DFT results

- Si, Mn substitutional (MnSi), charge -1, spin 2, about Cs symmetry, nucleus: Si with 3 Si at 2.33 Å and 1 Mn at 2.43 Å, 2.43 Å from the atom with the most spin: DD-PBE0 on HSE06 geometries (remark: may be spin-contaminated) N↑ − N↓ in the atom's Voronoi cell 0.038 electrons